Calculations on the second intermediate in the aqueous cleavage of the Zr-O bond of Zr(OSiH3)2(OH)-OSiH3 (a cluster model of a silicate of Zr) by HF2⁻ (3 further explicit waters, etchant at 1 mol/L, a path on which the metal first binds the new group; at this point: with the bond whole and a new group other than water on the metal) with ωB97M-V/SMD//B3LYP-D4 yield a WBI(Zr–O_leaving) of 0.76, a central Zr atomic charge (IAO) of 1.75 e and an IAO atomic charge on the departing O atom of -0.95 e.
Calculations on a complex of a strontium-on-lanthanum substitution and a silicon-on-lanthanum substitution in A-La₂O₃ (charge +1, spin 1/2, about C1 symmetry, nucleus: O with 4 La at 2.37 to 2.45 Å, 2.88 Å from the atom with the most spin) with r²SCAN on HSE06 geometries (remark: a lower, rearranged state exists) yield a ¹⁷O NQCC of -1.04 MHz and a spin-up minus spin-down electron count in the atom's Voronoi cell of 0.048 electrons.
Calculations on one impact of a neutral 35 eV Ar atom on restructured bare β-Si₃N₄(0001) surface (normal incidence, aimed 0.1 Å from the highest atom (N), path passing 0.10 Å from N at the top and 1.47 Å from Si 0.6 Å below the top, slab at 0 K, at peak force on the projectile) with r²SCAN molecular dynamics (remark: the slab is thin for this impact; one trajectory, not a mean) yield a vertical distance of the projectile below the host's top atom (negative above it) of -1.35 angstrom.
With rev-vdW-DF2, we obtain for the reaction Ni(CH2CHCH2)* → Ni* + CH2CHCH2* on Si-terminated NiSi2(111) precovered with 15.6 Ni per nm² (supercell area of 1.15 nm²) (remark: this method missed its lab check on clean surfaces' barriers; the saddle has no imaginary mode on a rigid slab; DFT didn't follow the whole path; the clean surface's value is doubtful; it binds differently on the clean surface) an ETS(covered) − ETS(clean), both relative to the gas phase of 1.04 eV.
Calculations on the aqueous cleavage of the Si-Sb bond of SiH2(OH)-SbH2 (a cluster model of antimony-doped silicon) by water (helped by H3PO4) (3 further explicit waters, etchant at 1 mol/L, direct path with no adduct) with r²SCAN-D4/SMD//B3LYP-D4 (remark: this method missed its lab check) yield a free energy of the pre-reaction complex with respect to the isolated reactants at 25 °C of 21.1 kJ/mol, a ΔG‡(TS1) from separated reactants for Si–O formation, Si–Sb cleavage and H transfer at 25 °C of 68.0 kJ/mol, an intermediate free energy referenced to the free reactants (bond broken, entering group bonded to the centre, 25 °C) of 47.1 kJ/mol, a Gibbs energy ΔG of transition state 2 (transfer of hydrogen) relative to the infinitely separated reactants at 25 °C of 48.4 kJ/mol and a Gibbs energy ΔG of the post-reactive complex relative to the reactants at infinite separation (25 °C) of -50.2 kJ/mol.
Calculations on HCOOH(a) → CHOH(a) + O(a) on Ru(0001) precovered with 1.3 2,3-dimethylbutadiene/nm² (1.59 nm² cell, dmbd: 2,3-dimethylbutadiene) with r²SCAN+rVV10//rev-vdW-DF2 (remark: the same calculation in rev-vdW-DF2 missed its lab check on clean surfaces' barriers) yield a reaction barrier measured from the adsorbed reactant of 0.61 eV.
Calculations on wurtzite-structure ZnO containing 8.33 at.% sodium and 8.33 at.% scandium relative to total cations (fully relaxed, single Zn₄₀Na₄Sc₄O₄₈ SQS) with r²SCAN+rVV10 yield a mean Z* of Zn normal to the c axis of 2.06 e, a mean Z*33 of Zn (3 ∥ c) of 2.09 e, a mean Z* of Na normal to the c axis of 1.01 e, a mean Z*33 of Na (3 ∥ c) of 1.09 e, a mean Z* of Sc normal to the c axis of 3.22 e and a mean Z*33 of Sc (3 ∥ c) of 3.47 e.
Calculations on CdTe (space group F-43m) (in tension along [221], other stresses relaxed) with r2SCAN yield a ρv² of the slowest elastic wave at 17.5% elongation of 1.0 GPa.
Calculations on a surface Co atom (bonded to 9 Co, and to W of the adsorbate; level with the adsorbate-free surface's top heavy atom; one of 2 alike) beside the adsorbed product of the step W(CO)5* → W(CO)4* + CO* (earlier: W(CO)6 dissociates at its bond to CO) on clean (0001) surface of cobalt (θ = 1.19 nm⁻²) with RPBE ΔSCF on r²SCAN+rVV10 geometries (remark: its lab check passed, but had no case like this; its calibration, in a metal, may not carry over; the product may have lower forms; about the mean of a spin-split line) yield a BE(Co 2p3/2) relative to the Fermi edge with single-line experimental calibration of 778.24 eV.
With HSE06, we obtain for a complex of a cadmium-on-gallium substitution and an arsenic-on-nitrogen substitution in wurtzite GaN (charge 0, spin 1/2, about Cs symmetry, nucleus: N with 4 Ga at 1.94 to 1.96 Å, 3.2 Å from the atom with the most spin, mean of 2 alike) a ¹⁴N HFC principal value Aii (lowest in magnitude) of 5.65 MHz, a principal component of A(¹⁴N) with the second-largest magnitude of 5.66 MHz, a largest-magnitude principal value of the ¹⁴N hyperfine tensor of 12.8 MHz and a core-polarization correction to the ¹⁴N Fermi-contact hyperfine coupling of -2.29 MHz.
Calculations on an intermediate species in the vapor-phase ligand exchange of WOF₄ with In(CH₃)₃ producing WO(CH₃)F₃ and In(CH₃)₂F (singlet state, old and new bonds both present) with ωB97X-D3(BJ) yield a molar entropy at 298 K and 1 bar referenced to the isolated reactants of -183.1 J/(mol K) and a q_Hirshfeld (first reactant fragment) of -0.07 e.
Calculations on a complex of a zirconium-on-indium substitution and a zinc-on-indium substitution in bixbyite In₂O₃ (+1 charge state, spin-1/2, at In sites with 6 and 6 O neighbors at average distances of 2.19 and 2.19 Å respectively, near-C1 symmetry) with DD-PBE0 on HSE06 geometries yield a summed spin population Σρ(In) of -0.02 electrons, a summed spin population Σρ(O) of 1.02 electrons, a summed spin population Σρ(Zn) of 0.00 electrons and a summed spin population Σρ(Zr) of 0.00 electrons.
With PBEsol ΔSCF on HSE06 geometries, we obtain for a Ga atom (bonded to 4 O at 1.80 to 1.89 Å; 1.2 Å from the defect's centre; 0.8 Å into the amorphous InGaZnO4 from the interface) at an O vacancy with added 2 H (charge +4; 1.9 Å into the amorphous InGaZnO4 from the interface) in a stack of amorphous Al₂O₃/amorphous InGaZnO₄ heterostructure (remark: atoms' shifts narrowly missed their lab check; one small model of the interface; includes a wider rearrangement of the stack; atoms move off their sites; the passivant doesn't stay bonded at the defect) a change in the same atom's Ga 2p binding energy on introducing the defect of 1.84 eV, a Ga 2p ΔBE, initial-state part (with defect minus without, same atom) of 1.81 eV and a Ga 2p ΔBE, final-state part (with defect minus without, same atom) of 0.03 eV.
Calculations on the step running along the [1̄11] direction on the (211) facet of W (space group Im3̄m, cubic) (non-reconstructed (734) vicinal slab, 1 ML step height, 15.6 Å terrace width) with RPBE on rescaled PBEsol geometries (remark: rough, as it depends on the slab's thickness; such dipoles came out smaller than the few measured ones) yield a dipole moment per step-edge period μ_step (positive for a work function decrease) of -0.030 D.
Calculations on Ba on Hf's site next to Sn on Hf's site in monoclinic HfO2 (space group P21/c) (charge -1, spin 1/2, about C1 symmetry, nucleus: O with 1 Sn at 1.99 Å, 1 O at 2.04 Å, 2 Hf at 2.08 to 2.85 Å and 1 Ba at 2.48 Å, 2.04 Å from the atom with the most spin) with PBEsol on HSE06 geometries yield a ¹⁷O Fermi contact term of -51.3 MHz, an anisotropic ¹⁷O hyperfine coupling constant b (A∥ = a + 2b) of -65.5 MHz, a ¹⁷O NQCC of 5.44 MHz and a spin-up minus spin-down electron count in the atom's Voronoi cell of 0.404 electrons.
With r2SCAN, we obtain for InN (space group P6₃mc, hexagonal) (hexagonal wurtzite, shear plane (101̄0), shear direction [1̄21̄0], cell otherwise free to deform) a true shear stress at a shear strain of 21% of 8.87 GPa, a true shear stress at a shear strain of 24.5% of 9.08 GPa, a true shear stress at a shear strain of 26.2% of 9.00 GPa and a true shear stress at a shear strain of 28% of 8.68 GPa.
Calculations on a B atom (in a molecule with no bond to the surface; bonded to 3 O) of intact adsorbed B(OEt)3 on low-cristobalite SiO₂ (101) facet terminated by single silanols at 4.9/nm² (θ = 0.61 nm⁻²) with HSE06 ΔSCF on r²SCAN+rVV10 geometries (remark: its lab check passed, but had no case like this) yield a B 1s core-level binding energy (CLBE, from the surface's pre-adsorption vacuum level, aligned to one measured peak) of 198.49 eV.
Calculations on (101̄0) cleavage of AlTi₂C (space group P6₃/mmc, hexagonal) (MAX-phase structure, a corrugated cut whose sides interlock by 0.88 Å, with Al outermost on both sides) with r2SCAN (remark: not checked against measurements; r2SCAN probably overstates the clean faces' magnetism; this cut was chosen for its relaxed work, and a flat one may break fewer bonds) yield an ideal work of separation W_sep to create two unrelaxed surfaces of 4.41 J/m^2, a maximum traction under rigid separation of 31.1 GPa, a displacement jump at peak traction of 0.56 angstrom and an unrelaxed work of separation per bond broken of 0.96 eV.
With HSE06 on r²SCAN geometries, we obtain for an In atom (neighbours O at 2.06, 2.10, 2.16 and 2.16 Å; nearest metal In at 3.18 Å; 2.01 Å from the defect) at an O vacancy (charge +1; the missing O was bonded to 2 In and 1 Ga; nearest metals In at 2.0 Å, Ga at 2.0 Å, In at 2.0 Å, In at 3.5 Å and In at 3.9 Å) in amorphous In-Ga-O with In:Ga = 2:1 (remark: not checked against measurements; a learned potential made the glass; the structure isn't a minimum in HSE06; it may ionize in a larger cell; this method's Ga and In couplings were 30 to 70% too small in two measured radicals; the isotropic part lacks core polarization; this form is never the stable one in HSE06) an A_iso(¹¹⁵In) of 1745 MHz, a ¹¹⁵In A-tensor principal value (smallest by absolute value) of 1701 MHz, a ¹¹⁵In A-tensor principal value (middle by absolute value) of 1705 MHz and a strongest principal hyperfine coupling to the indium-115 nucleus of 1827 MHz.
With PBEsol ΔSCF on r²SCAN+rVV10 geometries, we obtain for a C atom (bonded to 3 H and C; one of 3 alike) of intact adsorbed tBuNH2 on clean (111) surface of iridium (θ = 0.98 nm⁻²) (remark: not checked against measurements) a core-level C 1s binding-energy shift (relative to C bonded to 3 H and C in gaseous tBuNH2, after adding the adsorbate-free surface's work function) of -0.46 eV.
Calculations on an O atom (neighbours In at 2.07 Å (which has 6 O), In at 2.14 Å (6 O), In at 2.15 Å (5 O), In at 2.61 Å (7 O); 2.58 Å from the defect) at interstitial H (charge -1; as H on metal; nearest metals In at 1.9 Å, In at 1.9 Å, In at 2.4 Å, In at 3.1 Å and In at 3.2 Å) in amorphous In-Ga-O with In:Ga = 3:1 with HSE06 ΔSCF on r²SCAN geometries (remark: not checked against measurements; a learned potential made the glass; usually not the lowest form at this charge; without the cell's charged background, about 0.2 eV higher per unit of positive charge) yield an EB(O 1s) − ⟨EB(O 1s, defect-free film)⟩ of -0.70 eV.
Calculations on an aluminum-on-yttrium substitution in cubic Y₂O₃ (space group Ia3̄, cubic) (charge -1, spin 1/2, on the Y site with 6 O at a mean 2.28 Å, about C1 symmetry, nucleus: Y with 6 O at 2.22 to 2.47 Å, 3.77 Å from the atom with the most spin) with DD-PBE0 on HSE06 geometries yield a spin-up minus spin-down electron count in the atom's Voronoi cell of 0.186 electrons.
With PBEsol, we obtain for the Mn monomer at an A step (square microfacet) on Hf(0001) (remark: the same calculation in r2SCAN+rVV10 missed its lab check on barriers; functionals disagree on its spin) a hopping activation energy on the upper side of the step, on the terrace of 0.077 eV, an Ea for step descent by hopping (initial state at the upper step edge) of 0.387 eV, an Ehrlich-Schwoebel (ES) barrier, hopping mechanism, as descent saddle minus terrace saddle of 0.314 eV, an exchange barrier for interlayer transport down the step, measured from the upper-edge site of 0.387 eV and an ESB for descent by exchange (descent transition state relative to terrace transition state) of 0.314 eV.
Calculations on the AbBcBbA BcCaCcB to AbBcBbA CaAbAaC sliding transition of a parallel MoSi₂N₄ bilayer (-4% in-plane biaxial strain, sites labeled bottom to top, uppercase for anions and lowercase for cations) with optB86b-vdW (remark: not checked against measurements; this method probably binds layers somewhat too strongly) yield a binding energy per area between adjacent layers of 27.06 meV/Å^2, a sliding activation barrier Ea of 8.35 meV per unit cell and a barrier height per unit area along the sliding path of 1.242 meV/Å^2.